monoclinic hafnium(IV) oxide, phosphorus atom occupying an oxygen lattice site (PO), O site, CN = 4 (Hf), d_avg = 2.20 Å, M = 1 μB (q = +4), 0 μB (q = +3) by HISS (remark: it has rearranged away from the named sites; one charge is never the lowest (negative U); an unsure charge correction; such values missed their lab check) => vertical emission energy if radiative (electron capture at charge +4) 3.30 eV, vertical photoionization energy (electron release from charge +3) 5.37 eV